PBEsol on rescaled r2SCAN geometries predicts that a free-standing 0.78 nm diameter [111] nanowire of Al3Sc (Pm-3m) (20 atoms per repeat, as Al15Sc5) (remark: not checked against measurements; run without spin, though it may be magnetic) has a formation energy per atom relative to the parent bulk crystal at 0 K of 0.957 eV atom⁻¹ and an excess energy normalized by the nominal surface area at 0 K of 1.77 J/m2.
DFT-r2SCAN predicts that an unsupported nanowire of diameter 0.65 nm with its axis along [0001], made of niobium disilicide (NbSi₂) (P6₂22) (15 atoms per unit cell, composition Nb₅Si₁₀) (remark: not checked against measurements; partly reconstructed from the ideal cut) has a formation energy per atom relative to the parent bulk crystal at 0 K of 1.092 eV atom⁻¹ and an excess energy normalized by the nominal surface area at 0 K of 1.95 J/m2.
RPBE on rescaled PBEsol geometries predicts that an unsupported 2.94-nm-thick nanosheet with (111) faces, made of platinum (Pt) (Fm3̄m) (13-atomic-layer-thick film) (remark: not checked against measurements) has a formation energy per atom relative to the parent bulk crystal at 0 K of 0.085 eV atom⁻¹ and an excess energy normalized by the nominal surface area at 0 K of 1.28 J/m2.
DFT-r2SCAN gives an unsupported nanowire of diameter 0.76 nm with its axis along [110], made of copper (Cu) (Fm3̄m) (10 atoms/cell) (remark: not checked against measurements) a formation energy per atom relative to the parent bulk crystal at 0 K of 0.695 eV atom⁻¹ and an excess energy normalized by the nominal surface area at 0 K of 1.85 J/m2.
RPBE on rescaled r2SCAN geometries gives an unsupported 0.49-nm-thick nanosheet with (110) faces, made of zirconium mononitride (ZrN) (Fm3̄m) (3-atomic-layer-thick film) (remark: not checked against measurements) a formation energy per atom relative to the parent bulk crystal at 0 K of 0.759 eV atom⁻¹ and an excess energy normalized by the nominal surface area at 0 K of 2.42 J/m2.
DFT-r2SCAN predicts that a free-standing 1.24 nm diameter [0001] nanowire of Os (P63/mmc) (37 atoms per repeat) (remark: not checked against measurements; magnetic here, unlike the bulk, perhaps spuriously) has a formation energy per atom relative to the parent bulk crystal at 0 K of 1.170 eV atom⁻¹ and an excess energy normalized by the nominal surface area at 0 K of 4.13 J/m2.
RPBE on rescaled r2SCAN geometries gives an unsupported 1.12-nm-thick nanosheet with (111) faces, made of ruthenium aluminide (RuAl) (Pm3̄m) (13 atomic planes, top and bottom surfaces terminated by aluminum) (remark: not checked against measurements) an E − E_bulk per atom (0 K, μ of excess atoms set to that of metallic Al) of 0.258 eV atom⁻¹ and a nominal-area surface energy γ (0 K, excess atoms at the chemical potential of bulk Al metal) of 1.70 J/m2.
PBEsol on rescaled r2SCAN geometries gives an unsupported nanowire of diameter 0.44 nm with its axis along [111], made of iridium (Ir) (Fm3̄m) (7 atoms/cell) (remark: not checked against measurements) a formation energy per atom relative to the parent bulk crystal at 0 K of 3.023 eV atom⁻¹ and an excess energy normalized by the nominal surface area at 0 K of 3.74 J/m2.